DFT results

## Tb3Cu4Ge4 (space group Immm)
r2SCAN results
E_f: -0.7 eV atom⁻¹

## Ca8La8Mn7Fe8ZrO48 (space group P1, triclinic)
HSE06 results
E_f: -2.6 eV atom⁻¹

## Hf2Zr2C3 (space group P4/mmm, tetragonal)
r2SCAN results
E_f: -0.8 eV atom⁻¹

## LiSr2Ge2 (space group C2/m)
r2SCAN results
E_f: -0.6 eV atom⁻¹

## CaGaF5 (space group C2/c, monoclinic)
r2SCAN results
E_f: -3.5 eV atom⁻¹

## La2Zn2O5 (space group Pnma, orthorhombic)
r2SCAN results
E_f: -2.7 eV atom⁻¹

## Zn2GeSe4 (space group I-4)
r2SCAN results
E_f: -0.6 eV atom⁻¹

## MnNi6Al (space group P4/mmm, tetragonal)
r2SCAN results
E_f: -0.3 eV atom⁻¹